With GGA-PBEsol, we obtain for monoclinic MgNbVO$_6$ (No. 8) (remark: doubtful) a hole mass (harmonic mean over directions) of 2.054 m_e. With GGA-PBEsol, we obtain for monoclinic Ti$_2$NbWC$_3$ (No. 8) a volume of 11.4 Å³ per atom. With MACE-MPA-0 (machine-learned potential), we obtain for monoclinic HfPt$_2$Se$_4$Te$_2$ (No. 8) (remark: doubtful: it includes the strain energy of another functional's geometry) a formation energy of -0.60 eV per atom. Calculations on Ti7Bi (I4/mmm) with rVV10 (remark: doubtful: it includes the strain energy of another functional's geometry) yield a formation energy of 0.00 eV per atom. Calculations on tetragonal PdTa$_2$O$_6$ (No. 113) with GGA-PBEsol yield an energy relative to the P42/mnm order of 13.12 meV/atom. With r²SCAN, we obtain for monoclinic HfSn$_2$ZrS$_8$ (No. 12) a mean distance from the Zr site to its 6 nearest neighbours of 2.585 Å. Calculations on tetragonal Fr$_2$NaLiTe$_2$ (No. 115) with GGA-PBEsol (remark: without LO-TO splitting) yield a highest zone-center phonon of 254 cm⁻¹. With SOGGA, we obtain for Co2NiPd2Al5 (P-1) a density of states within about 0.4 eV of the Fermi level of 0.553 states/eV per atom.